Computed values

r2SCAN gives the (01$\bar{1}$2) GdCuO$_{2}$ surface (R$\bar{3}$m, No. 166) (top layer O, then GdCu) a moment within spheres of topmost atoms (Gd) of 6.82 μB. r²SCAN+U gives a random alloy of Ti1.5In0.5O3 (R-3c) a mean sizes of spin moments in atomic spheres (Ti) of 0.66 μB. HSE06 predicts that the (100) MnSc$_{2}$O$_{4}$ surface (Fd$\bar{3}$m, No. 227) (top layer a half-occupied layer of Mn, then 2 O, from the bulk band edges) has an electron affinity of 1.01 eV. HSE06 gives Sn at a substitutional site paired with interstitial H in cubic diamond (C) a transition level above valence band (+1/0) of 2.84 eV, a transition level below conduction band (+1/0) of 2.47 eV, a transition level above valence band (0/-1) of 3.77 eV and a transition level below conduction band (0/-1) of 1.54 eV. r2SCAN gives the (112) AlAsO$_{4}$ surface (I$\bar{4}$, No. 82) (top layer a half-occupied layer of O, then 2 O and AlAs and, on the other side, top layer a half-occupied layer of O, then AlAs) a mean surface energy of 1.21 J/m², a filled surface states above valence top of 2.04 eV and a mean tensile surface stress averaged over directions of -0.2 N/m. r2SCAN predicts that the (111) surface of B2 ScRh (Pm-3m) (ending in half a plane of Rh over Sc) has a surface energy of 2.01 J/m2. r²SCAN+rVV10 gives the (512) Ba$_{3}$SrCa$_{2}$Te$_{6}$ surface (C2/m, No. 12) (top layer BaSrTe$_{2}$ (out of Ba$_{3}$SrCa$_{2}$Te$_{6}$), then Ba$_{2}$SrCaTe$_{4}$ (out of Ba$_{3}$SrCa$_{2}$Te$_{6}$) and Ba$_{3}$SrCa$_{2}$Te$_{6}$, from the bulk band edges) an ionization energy of 4.46 eV. r2SCAN predicts that a dilute La impurity in β-W (remark: it replaces W) has a heat of solution from its element of 4.97 eV, a change of volume of 9.9 Å³ per solute atom and a strongest binding with a neighbouring vacancy of 3.71 eV. r²SCAN+rVV10 with HSE06 band edges gives an As monovacancy in Ca$_{3}$In$_{2}$As$_{4}$ (Pnnm, No. 58) (Wyckoff site 4g, x = 0.26, y = 0.57, z = 0) a transition level above valence band (+1/0) of 0.37 eV, a transition level below conduction band (+1/0) of 0.50 eV, a transition level above valence band (0/-1) of 0.55 eV and a transition level below conduction band (0/-1) of 0.33 eV. DD-RSH-CAM predicts that Pm on Na's site in NaW2O5(AsO4) (P212121) (remark: further charges may be stable; 4f levels left out) has a transition level above valence band (+2/+1) of 3.82 eV and a transition level below conduction band (+2/+1) of 0.86 eV. r2SCAN predicts that the (100) CaAlSiN$_{3}$ surface (P2$_{1}$, No. 4) (top layer AlN, then Ca, from the bulk band edges) has an electron affinity of 0.03 eV. r2SCAN predicts that a random solid solution of (Gd$_{0.875}$Y$_{0.125}$)$_{2}$WO$_{6}$ (P2$_{1}$2$_{1}$2$_{1}$, No. 19) has a mean nearest neighbour distances (Gd–O) of 2.37 Å and a mean nearest neighbour distances (Y–O) of 2.34 Å. r²SCAN+rVV10 with HSE06 band edges gives a Zr-for-Y substitution in YAgTe$_{2}$ (P$\bar{4}$2$_{1}$m, No. 113) a unpaired electrons (charge +1) of 0.00, a unpaired electrons (charge 0) of 1 and a unpaired electrons (charge -1) of 2. RPA+ on r²SCAN's orbitals gives diffusion of interstitial B in ordered ferroelectric Hf$_{0.5}$Zr$_{0.5}$O$_{2}$ (1- charge state) (remark: this method missed its lab check) a migration barrier (along [0 0 1]) of 1.55 eV. r²SCAN+U+rVV10 predicts that the (10$\bar{1}$0) Cs$_{3}$Cr$_{2}$Br$_{9}$ surface (P6$_{3}$/mmc, No. 194) (top layer a half-occupied layer of Cs, then Br) has a tensile surface stress averaged over directions of 0.0 N/m. r2SCAN predicts that a (100)-oriented surface of strontianite (SrCO$_{3}$) (Pnma, No. 62) (top layer CO$_{3}$, then 2 Sr) has an outer atoms move out from slab middle (C) of -0.12 Å.